Simulation summary

When a Co dopant on a Pt site (next to 3 In and 9 Pt) in Pt5In in P-62m (20% Co) is calculated with GGA-PBEsol, the density of states within about 0.4 eV of the Fermi level is 1.019 states/eV per atom, the spin polarisation near the Fermi level is -49.04 %, the net spin moment of the cell is 2.137 μB and the largest spin moment on one atom is 1.801 μB.
We ran vdW-DF3-opt1 on a Sn dopant on a Pb site in K2Pb2O3 in I213 (1 in 8) and found that its substitution energy is -0.72 eV.
When a neutral vacant Ni site in PdNi3GeSi3 in R3 (32-atom cell) is calculated with HSE06 hybrid DFT (remark: doubtful: the average over energy may be far from the value at the Fermi level itself, and can even change the other way), the density of states within about 0.4 eV of the Fermi level is 0.272 states/eV per atom.
When Cl substituting for O (site 1 of 3) in La4Ni3O8 in Fmmm (1 in 16) is calculated with r2SCAN meta-GGA (remark: doubtful), the substitution energy is 1.97 eV.
We ran GGA-PBEsol on CdHg2ZnS4 (100) in I-42m (8.6 Å film) and found that its computed smallest direct gap is 1.084 eV.
When Zn2In4SeS7 in Pm is calculated with r2SCAN+D3(BJ) (remark: doubtful: it includes the strain energy of another functional's geometry), the formation energy is -0.79 eV/atom.
We ran mBEEF on BaCaZn2Ge2 in P-3m1 and found that its density of states within about 0.4 eV of the Fermi level is 0.220 states/eV per atom.
We ran MACE-MPA-0 (machine-learned potential) on a Cl dopant on a B site in TaAlB in C2/c (1 in 10) and found that its substitution energy is 5.30 eV.
When As substituting for B in w-BN in P63mc (1 in 36) is calculated with HSE06 hybrid DFT (remark: doubtful: this method may have relaxed the cell to another structure than the given one), the substitution energy is 12.51 eV.
When a (110) thin film of CsH2N (about 10 Å thick (on the ordered crystal's own axes)) is calculated with HSE06 hybrid DFT, the electron affinity is 0.79 eV.
We ran MS0 on In2Ga4N5As in P3 and found that its computed widest gap near the Fermi level is 0.906 eV and its computed gap between filled and empty levels is 0.906 eV.
We ran HSE06 hybrid DFT on Ca5ZnIn4 in P4/mmm (remark: doubtful: it includes the strain energy of another functional's geometry) and found that its formation energy is -0.43 eV/atom.
When a Ge dopant on a Ga site (6-fold site) in Ni6Ga8Al in R-3 (1 in 16) is calculated with r2SCAN meta-GGA, the substitution energy is 0.47 eV.
We ran HSEsol on SrMnPdAs2 (100) in I-4m2 (4.2 Å film) and found that its computed band gap is 0.00 eV.
When a neutral vacant O site (site 3 of 4) in KSO4 in P-1 (24-atom cell, from the pure elements) is calculated with LAK (remark: doubtful: it includes the strain energy of another functional's geometry), the formation energy is 2.54 eV.
When Si substituting for W in 2H-WS2 in P63/mmc (1 in 8) is calculated with r2SCAN+rVV10, the substitution energy is 4.28 eV.
When a Te dopant on a S site (site 1 of 2) in Cd5S3Se2 in Cm (1 in 9) is calculated with r2SCAN+rVV10, the substitution energy is 0.80 eV.
We ran r2SCAN meta-GGA on HfNbIn in I4mm and found that its volume is 20.4 Å³/atom.
When P substituting for S in Mo2SSe2Te in P-6m2 (25% P) is calculated with r2SCAN+rVV10 (remark: doubtful), the net spin moment of the cell is 0.101 μB and the largest spin moment on one atom is 0.035 μB.
We ran r2SCAN meta-GGA on a Ta dopant on a Mg site in Mg2C3 (magnesium sesquicarbide) in Pnnm (1 in 16) and found that its lattice constant a is 5.275 Å, its lattice constant b is 6.438 Å, its lattice constant c is 3.688 Å, its mean distance from the doped site to its 5 nearest neighbours is 2.159 Å and its change in volume per atom is -0.024 %.
When the (10-11) surface of AlB2-type MgB2 in P6/mmm (10.6 Å film) is calculated with GGA-PBEsol, the density of states within about 0.2 eV of the Fermi level is 0.268 states/eV per atom.
When Ni substituting for Al in YbAl2 in Fd-3m (1 in 16) is calculated with HSE06 hybrid DFT (remark: doubtful: it includes the strain energy of another functional's geometry), the substitution energy is 0.04 eV.
When an In dopant on a Hg site in HgGeF6 in R-3 (1 in 4) is calculated with GGA-PBEsol, the substitution energy is -2.38 eV.
When CdZn2O3 in Cc is calculated with r2SCAN meta-GGA, the volume is 13.1 Å³/atom.